First-principles data

| formula | symmetry | case | functional | remark | result |
|---|---|---|---|---|---|
| thortveitite (scandium pyrosilicate) | C2/m | - | DFT-PBEsol | - | E_f -3.21 eV/atom |
| NbIrCoAl | P42/mmc | - | DFT-r2SCAN | - | E_f -0.58 eV/atom |
| Sn3Ge3STe5 | Cm | - | DFT-HSE06 | - | theoretical VBM–CBM gap 0.38 eV |
| Cs2AgIrCl6 | Fm-3m | - | DFT-HSE06 | - | theoretical VBM–CBM gap 2.19 eV |
| Fe2CoAlC | P4/mmm | at 3 gigapascals | PBEsol+DMFT | - | largest local d moment surviving at long times in the paramagnet 0.624 Bohr magnetons; largest equal-time local magnetic moment of any d shell 1.802 Bohr magnetons; quasiparticle mass renormalisation 1.857 |
| InB7P6As2 | P3m1 | - | MACE-MPA-0 (machine-learned potential) | - | cell volume per atom 13.9 A^3/atom |
| Cs4Ag2PBi | Amm2 | - | DFT-PBEsol | without LO-TO splitting | maximum zone-center phonon frequency (no LO-TO splitting) 297 cm⁻¹ |
| TiNi6Ge | P4/mmm | - | DFT-PBEsol | - | N(E) within ~0.2 eV of E_F 0.436 states/eV per atom; shear modulus (VRH average) 102.8 GPa; Young's modulus (Voigt–Reuss–Hill average) 266.3 GPa; C11 313.9 GPa; C12 167.4 GPa; C13 172.5 GPa |
| Ti3Co2Cu3 | P-62m | - | EAM (force field) | - | cell volume per atom 14.4 A^3/atom |
| ZrTaBSn | P3m1 | - | OFR2 | - | E_f -0.53 eV/atom |
| Mn3Al5 | P4/mmm | - | DFT (LDA) | - | N(E) within ~0.2 eV of E_F 0.831 states/eV per atom; spin polarization around the Fermi energy -73.58 %; maximum spin magnetic moment on a single atom 1.263 Bohr magnetons |
| VFeIrNi | Pmmm | biaxially strained by +1% in the (001) plane, cell otherwise fixed | DFT-r2SCAN | doubtful | net spin moment 0.44 μ_B/atom |
| YCoZn4 | F-43m | - | DFT-PBEsol | - | cell volume per atom 14.9 A^3/atom |
| InAl5P6 | C222 | -0.75% equibiaxial strain in (001) | DFT (LDA) | - | reciprocal of the direction-averaged inverse hole effective mass 0.332 m0 |
| CoPt2AgAl4 | Pmmm | - | MACE-MPA-0 (machine-learned potential) | - | E_f -0.61 eV/atom |
| HfSnS3Se | Pm | - | r2SCAN+D3(BJ) | - | crystallographic density D_x 5.548 g cm⁻³; mean nearest-neighbor separation 2.557 Å; cell parameter a 6.017 Å; lattice parameter b 3.668 Å; lattice constant c 6.409 Å; conventional-cell β 91.18 degrees |